Simulation summary

YScN2 [P4/nmm], superlattice, 2/2 stacking; DFT-r2SCAN; directional harmonic mean hole mass ⟨1/mh*⟩⁻¹ 0.371 m_e; G_Hill 139.9 GPa; Young's modulus E in the Hill approximation 334.1 GPa; ν_VRH 0.194; longitudinal wave velocity of the polycrystalline aggregate 8.501 km/s; transverse sound velocity vt of the polycrystalline aggregate 5.237 km/s
Sc2AlGaN4 [Pm], superlattice, 3/3 stacking; TASK (remark: doubtful); directional harmonic mean hole mass ⟨1/mh*⟩⁻¹ 1.615 m_e